Calculated properties

Within r²SCANh, KTi3Cl6 [No. 162] is found to have a largest site-resolved magnetic moment of 1.78 μB, a magnetisation μ_0M of 0.00 T and an energy gain of the FM state over the most stable alternative spin configuration of -148 meV per magnetic atom. Within DFT (r2SCAN), Cs3NiS3 [No. 176] is found to have a largest site-resolved magnetic moment of 1.48 μB, a magnetisation μ_0M of 0.00 T and an energy gain of the FM state over the most stable alternative spin configuration of -3 meV per magnetic atom.